{"compound": "tetragonal Cu3Rh2Mo3", "space_group": "P-4m2", "method": "HSE06", "density of states within about 0.2 eV of the Fermi level [states/eV per atom]": 0.477}
{"compound": "tetragonal Zn2NbTi3", "space_group": "P4/mmm", "method": "PBEsol", "remark": "without LO-TO splitting", "top optical phonon [cm-1]": 250}
{"compound": "rhombohedral InNi3Zn2", "space_group": "R-3m", "method": "PBEsol", "elastic constant C33 [GPa]": 139.2, "elastic constant C44 [GPa]": 40.12, "Drude plasma energy (mean over directions) [eV]": 4.029, "Drude plasma energy (in the basal plane) [eV]": 3.491, "Drude plasma energy (along c) [eV]": 4.932, "resistivity times mean free path, ρλ (mean over directions) [10⁻¹⁶ Ω m²]": 11.05}
{"compound": "orthorhombic NbAsS", "space_group": "Immm", "system": "-3% uniaxial strain along [001]", "method": "HSE06", "density of states within about 0.2 eV of the Fermi level [states/eV per atom]": 0.212, "energy relative to the unstrained cell [meV/atom]": -8.721, "uniaxial stress, positive in tension [GPa]": 0.042}